Calculated properties

According to DFT (r2SCAN), Hf3Ta3Bi2 in R32 has a bulk modulus of 129 GPa.

According to DFT (r2SCAN), HfNb3S2 in Pmma has a bulk modulus of 71 GPa.

At the r2SCAN+U level, BaU2O6 in Pnma shows a bulk modulus of 98 GPa.

At the DFT-PBEsol level, tungsten dinitride in P-6m2 shows a bulk modulus of 378 GPa.

According to DFT (r2SCAN), MnNi4Be2Ga in P4/nmm has a bulk modulus of 179 GPa.

According to r2SCAN+rVV10, HgZn2Te3 in Cc has a bulk modulus of 49 GPa.

At the DFT (r2SCAN) level, Co2Pd3ZnAl3 in I4mm shows a bulk modulus of 161 GPa.

At the DFT (r2SCAN) level, Li5Nb6O18 in P1 shows a bulk modulus of 106 GPa.

According to DFT (r2SCAN), Mg2AlNbO6 in R3 has a bulk modulus of 176 GPa.

At the DFT (r2SCAN) level, Be3NiO5 in Cmc21 shows a bulk modulus of 218 GPa.

According to DFT (r2SCAN), KInSe2 in R-3m has a bulk modulus of 41 GPa.

At the r2SCAN+U+rVV10 level, Mg3Co9Si16O39(CN)F9 in P1 shows a bulk modulus of 38 GPa.